bare Mo(110) surface, MoO2Cl2 adsorbed on a full inhibitor layer of acetylacetone (enol) (bound by Hacac → C5H7O2* + ½ H2; 3.3 per nm²), less one molecule per cell,, supercell area of 1.54 nm² | transition-state theory on optB88-vdW//r2SCAN+rVV10 (remark: not checked against measurements; its electronic state is in doubt; with estimated vibrations) | Arrhenius E_des for intact molecular desorption at 400 °C 2.82 eV | decadic logarithm of the molecular desorption rate constant in s⁻¹ at 250 °C -9.1 | decadic logarithm of the molecular desorption rate constant in s⁻¹ at 400 °C -3.0 | decadic logarithm of the molecular desorption rate constant in s⁻¹ at 550 °C 0.9
clean TiN(100) surface, tricarbonyl(trimethylenemethane)ruthenium adsorbed on a full inhibitor layer of pyrrole (bound by pyrrole → C4H4N* + ½ H2; 3.9 per nm²), supercell area of 1.78 nm² | transition-state theory on r2SCAN+rVV10 (remark: not checked against measurements; with estimated vibrations) | Arrhenius E_des for intact molecular desorption at 250 °C 1.05 eV | log10 of the pre-exponential for desorption of the adsorbed molecule without reaction, in s⁻¹, at 250 °C 19.3 | decadic logarithm of the molecular desorption rate constant in s⁻¹ at 150 °C 6.8 | decadic logarithm of the molecular desorption rate constant in s⁻¹ at 250 °C 9.2 | decadic logarithm of the molecular desorption rate constant in s⁻¹ at 350 °C 10.8
a-Si3N4 with 4.3 NH2/nm² and 4.3 NH/nm², (cyclopentadienyl)tris(dimethylamido)hafnium adsorbed on a full inhibitor layer of methanesulfonic acid (bound by MeSO3H + NH2* → CH3SO3* + NH3; 3.4 per nm²), supercell area of 1.16 nm² | transition-state theory on optB88-vdW//r2SCAN+rVV10 (remark: not checked against measurements; one patch of a glass that a learned potential made; the slab has a lower form; with estimated vibrations) | Arrhenius E_des for intact molecular desorption at 250 °C 0.91 eV | decadic logarithm of the molecular desorption rate constant in s⁻¹ at 150 °C 8.2 | decadic logarithm of the molecular desorption rate constant in s⁻¹ at 250 °C 10.3 | decadic logarithm of the molecular desorption rate constant in s⁻¹ at 350 °C 11.7
amorphous Al2O3 film surface with an areal OH density of 7.2/nm², MoCl5 adsorbed on a full inhibitor layer of methanesulfonic acid (bound by MeSO3H + OH* → CH3SO3* + H2O; 3.6 per nm²), less one molecule per cell,, supercell area of 1.11 nm² | transition-state theory on rev-vdW-DF2//r2SCAN+rVV10 (remark: not checked against measurements; one patch of a glass that a learned potential made; the adsorbed precursor has a lower state, perhaps behind a barrier; the slab has a lower form; with estimated vibrations) | Arrhenius E_des for intact molecular desorption at 400 °C 0.90 eV | decadic logarithm of the molecular desorption rate constant in s⁻¹ at 250 °C 8.7 | decadic logarithm of the molecular desorption rate constant in s⁻¹ at 400 °C 10.6 | decadic logarithm of the molecular desorption rate constant in s⁻¹ at 550 °C 11.9